At the PW91 level, Zn replacing Al in β-cobalt aluminide (25% Zn substitution) shows a density of states N(E) averaged over approximately E_F ± 0.4 eV of 0.484 states/eV per atom.

At the HSE06@PBE level, a (11-20) slab of ordered AlP0.5As0.5 (space group R3m) (3.9 Å thick layer) shows a theoretical bandgap energy of 2.94 eV.

According to PBEsol, the (100) surface of Sr2HfSnO6 (space group I4/m) (5.7 Å film) has an electron affinity χ of 2.49 eV.

At the HSE06@PBE level, a (110) slab of β-yttrium disilicate (space group C2/m) (10.8 Å thick layer) shows an electron affinity χ of 1.78 eV.

At the PBE level, V2CSi (space group R-3m) shows a theoretical bandgap energy of 0.00 eV.

According to HSE06, HfGeZrTiO8 (space group P2) has a theoretical bandgap energy of 4.65 eV.

According to RPBE, a (001) slab of TiGe2O6 (space group C2) (5.8 Å thick layer) has a theoretical E_g^dir of 2.456 eV.

At the PBE level, CaZnCr4S8 (space group F-43m) shows a volume per atom of 19.6 Å³/atom.